Simulation summary

Compound	Space group	Theory	Result
KVO2(SeO4)·3H2O	P21	r²SCAN	mean Bader charge on potassium atoms 0.91 e; mean Bader charge on vanadium atoms 2.30 e; mean Bader charge on hydrogen atoms 0.63 e; mean Bader charge on selenium atoms 2.98 e; mean Bader charge on oxygen atoms -1.11 e
RhCa2BaO5	Immm	r²SCAN	mean Bader charge on barium atoms 1.56 e; mean Bader charge on calcium atoms 1.56 e; mean Bader charge on rhodium atoms 1.58 e; mean Bader charge on oxygen atoms -1.25 e
Ru2TbGe2	I4/mmm	r²SCAN	mean Bader charge on terbium atoms 1.70 e; mean Bader charge on ruthenium atoms -0.65 e; mean Bader charge on germanium atoms -0.20 e
TaZrHf2N4	P2/m	r²SCAN	mean Bader charge on hafnium atoms 2.10 e; mean Bader charge on zirconium atoms 1.90 e; mean Bader charge on tantalum atoms 1.82 e; mean Bader charge on nitrogen atoms -1.98 e
ZnPd2Sc	Fm-3m	r²SCAN	mean Bader charge on scandium atoms 1.65 e; mean Bader charge on palladium atoms -0.93 e; mean Bader charge on zinc atoms 0.21 e
Zr4Cu	I4/m	r²SCAN	mean Bader charge on zirconium atoms 0.34 e; mean Bader charge on copper atoms -1.35 e
ScAs3S6	P21/m	r2SCAN+rVV10	mean Bader charge on scandium atoms 1.84 e; mean Bader charge on arsenic atoms 0.91 e; mean Bader charge on sulfur atoms -0.76 e
YCaSe2F	P4/nmm	r²SCAN	mean Bader charge on calcium atoms 1.64 e; mean Bader charge on yttrium atoms 1.93 e; mean Bader charge on selenium atoms -1.35 e; mean Bader charge on fluorine atoms -0.86 e